[AM05] Nb4ZrN5 (R-3m, no. 166), in the Nb4TaN5 lattice: density of states within about 0.2 eV of the Fermi level = 0.450 states/eV per atom